DFT-r2SCAN run on ZnAlF6 in R-3 finished: total magnetic moment per atom = 0.12 μB/atom
DFT-r2SCAN run on TaVCo₂Ge₂ in Pm finished: total magnetic moment per atom = 0.00 μB/atom
DFT-r2SCAN run on Cr₂ZrS₄ in C2/m finished: total magnetic moment per atom = 1.03 μB/atom
DFT-r2SCAN run on MgTiCu₄ in P4/mmm finished: total magnetic moment per atom = 0.00 μB/atom
r²SCAN+rVV10 run on CsSr₂PuCl₈ in Pmmm finished: total magnetic moment per atom = 0.42 μB/atom
DFT-r2SCAN run on SrMn2Si2 in I4/mmm finished: total magnetic moment per atom = 0.00 μB/atom
r²SCAN+rVV10 run on C₁₆H₂₀NiO₁₀ in P1̄ finished: total magnetic moment per atom = 0.04 μB/atom
r²SCAN+U run on AgCuF₃ in P4/mmm finished: total magnetic moment per atom = 0.00 μB/atom